First-principles data

When PtHgF6 in R-3 is calculated with B3LYP+SOC, the computed smallest direct gap is 3.950 eV.